Calculated properties

We ran RPBE//rev-vdW-DF2 on RuCl3 adsorbed on the Al/Ru-terminated RuAl(110) surface (remark: the same calculation in rev-vdW-DF2 missed its lab check on binding energies; some starts fell apart, so it may be short-lived) and found that its harmonic free energy of adsorption at 10 Pa (200 °C) is -1.65 eV, its harmonic free energy of adsorption at 10 Pa (300 °C) is -1.35 eV and its harmonic free energy of adsorption at 10 Pa (400 °C) is -1.05 eV. When SiF2 on Ir(100) is calculated with rev-vdW-DF2 (remark: this method missed its lab check on binding energies), the harmonic free energy of adsorption at 10 Pa (200 °C) is -2.06 eV, the harmonic free energy of adsorption at 10 Pa (300 °C) is -1.81 eV and the harmonic free energy of adsorption at 10 Pa (400 °C) is -1.56 eV.